Simulation summary

Calculations on 1H-CaAlSi with r2SCAN meta-GGA yield a volume of 22.3 Å³ per atom.
Calculations on BaLaAlHfO6 (space group F-43m) with HSEsol yield a volume of 12.3 Å³ per atom.